Cr2Ag5Cl12 [No. 12] was studied in r2SCAN+U, where its m(Cr) equals 2.76 μ_B.

MoRb3F7 [No. 8] was studied in r2SCAN+U, where its m(Mo) equals 1.18 μ_B.

Ga2Y6O [No. 14] was studied in r²SCAN, where its m(Ga) equals -0.04 μ_B.

Within r²SCAN, Mn23Lu6 [No. 225] is found to have a m(Lu) of 0.12 μ_B.

CoCrP2 [No. 31] was studied in r²SCAN, where its m(Cr) equals 1.99 μ_B and its m(Co) equals 0.11 μ_B.

Within r²SCAN, AlNbMn2 [No. 123] is found to have a m(Mn) of 3.03 μ_B, a m(Nb) of -1.07 μ_B and a m(Al) of -0.12 μ_B.

Fe8Ir [I4/mmm] was studied in r²SCAN, where its m(Ir) equals 0.68 μ_B.

Ba2CeUO6 [C2/m] was studied in r2SCAN+U, where its m(Ce) equals 0.94 μ_B and its m(U) equals -0.91 μ_B.

Within r²SCAN, NaAmP2S6 [P-1] is found to have a m(Am) of 5.89 μ_B.

Within r²SCAN, NpLa2CaN4 [No. 42] is found to have a m(Np) of 2.48 μ_B.

Ba2CuMn2F14 [C2/c] was studied in r2SCAN+U, where its m(Cu) equals -0.77 μ_B and its m(Mn) equals 2.46 μ_B.

Within r2SCAN+rVV10, KAg2AmTe4 [I4mm] is found to have a m(Am) of 6.57 μ_B.

AmAl3EuO7 [No. 35] was studied in r²SCAN, where its m(Eu) equals 6.49 μ_B and its m(Am) equals 5.79 μ_B.

FePd4Cu [Cmmm] was studied in r²SCAN, where its m(Fe) equals 3.52 μ_B and its m(Cu) equals 0.06 μ_B.

K3Ba2NpO6 [C2/m] was studied in r2SCAN+U, where its m(Np) equals 1.88 μ_B.

NiZn2O4 [No. 74] was studied in r2SCAN+U, where its m(Ni) equals 0.60 μ_B.

Pd8Ni4Y [No. 139] was studied in r²SCAN, where its m(Y) equals -0.05 μ_B and its m(Ni) equals 0.98 μ_B.

Within r²SCAN, PuCe2Sr3N6 [No. 12] is found to have a m(Ce) of 0.08 μ_B and a m(Pu) of 3.65 μ_B.

Within r²SCAN, CuCo8Y3 [No. 160] is found to have a m(Cu) of -0.04 μ_B.

CrCoRuSi [F-43m] was studied in r²SCAN, where its m(Cr) equals 2.00 μ_B, its m(Co) equals 1.21 μ_B, its m(Ru) equals -0.11 μ_B and its m(Si) equals -0.04 μ_B.

UTl2Br6 [No. 2] was studied in r2SCAN+rVV10, where its m(U) equals 1.95 μ_B.

Within r²SCAN, Cu5Pt6Fe [No. 71] is found to have a m(Fe) of 3.52 μ_B.

Within r2SCAN+rVV10, CsPuSe2 [R-3m] is found to have a m(Pu) of 4.84 μ_B and a m(Se) of -0.07 μ_B.

Within r2SCAN+rVV10, PuMgBr4 [No. 10] is found to have a m(Pu) of 5.38 μ_B.

Within r2SCAN+U+rVV10, TiNaRb2Cl6 [No. 71] is found to have a m(Ti) of 0.83 μ_B.

Within r²SCAN, Co5Pt [P-62m] is found to have a m(Pt) of 0.40 μ_B.

Within r²SCAN, Ba3Sr3ZnIn2 [P-62m] is found to have a m(Ba) of 0.07 μ_B, a m(Zn) of 0.27 μ_B and a m(In) of 0.20 μ_B.

Within r²SCAN, IrNiHf4 [No. 97] is found to have a m(Hf) of 0.04 μ_B, a m(Ni) of 0.08 μ_B and a m(Ir) of 0.04 μ_B.

NpAuNaSe3 [No. 63] was studied in r2SCAN+rVV10, where its m(Au) equals -0.05 μ_B and its m(Np) equals 3.12 μ_B.

Ac2MgRuO6 [Fm-3m] was studied in r²SCAN, where its m(Ru) equals 1.12 μ_B and its m(O) equals 0.07 μ_B.

RuCrSb6 [No. 12] was studied in r2SCAN+rVV10, where its m(Cr) equals 3.13 μ_B and its m(Ru) equals 0.04 μ_B.

CrInSbO6 [No. 102] was studied in r2SCAN+U, where its m(Cr) equals 1.78 μ_B.